ZrPt2In [P4/mmm] by RPA@r2SCAN => energy relative to the Fm-3m order 151.7 meV/atom